* tetragonal CaZn2Si2 (I4/mmm), (100) surface, t_film = 4.2 Å: r²SCAN γ_surf 1.0 J/m²
* orthorhombic Rb2CuCl2Br2 (Cmce), (100) surface, t_film = 8.1 Å: GGA-PBEsol max. atomic spin moment ms 0.474 μ_B
* tetragonal CuAsO4 (I-4), Zn_Cu defect, substituted fraction x = 1/4: GGA-PBEsol total spin magnetic moment of the cell 0.960 μ_B, max. atomic spin moment ms 0.099 μ_B
* monoclinic SrCu2In5 (C2/m): OFR2 (remark: doubtful: it includes the strain energy of another functional's geometry) heat of formation -0.2 eV/atom
* AuCu2NiSn2 (C2/m): r2SCAN+rVV10 heat of formation -0.1 eV/atom
* trigonal TiCo2P2 (P-3m1), (11-20) surface, t_film = 3.6 Å: BEEF-vdW (remark: doubtful: the result may owe much to the strain of another method's geometry) magnetic moment per atom 0.5 μB/atom
* cubic Mg2Sc6O (Fm-3m), Ni_Mg defect, substituted fraction x = 1/8: r2SCAN-L (remark: doubtful: it includes the strain energy of another functional's geometry) substitution energy E_sub 0.1 eV
* monoclinic Mg2RhAl4Ge2 (C2/m): MS-PBEl density of states within about 0.4 eV of the Fermi energy 0.229 states/eV per atom
* In4Al4P3As5 (Cm), neutral In-on-Al antisite (next to 4 As), 32-atom cell, from the pure elements: r²SCAN ΔEf 0.7 eV
* tetragonal LuSi2NbO8 (I-4), v_Lu[0] defect, calculated in a cell of 60 atoms: revTPSS total spin magnetic moment of the cell 3 μ_B, max. atomic spin moment ms 0.301 μ_B
* Sn4Ge3Si9 (Pm), neutral Ge interstitial, 32-atom cell, from the pure elements: optB86b-vdW (remark: doubtful: it includes the strain energy of another functional's geometry) ΔEf 2.7 eV
* orthorhombic TiCu2Ag2Al (Amm2): PET-MAD-S 1.6 (machine-learned potential) incompressibility 123 GPa